{"formula": "lanthanum zirconium oxide (La₄Zr₃O₁₂)", "sg": "No. 1", "case": "native Zr interstitial (Zrᵢ), in the growth that favours it most", "xc": "r2SCAN with HSE06 band edges", "defect formation energy with E_F halfway between the VBM and CBM [eV]": -1.88}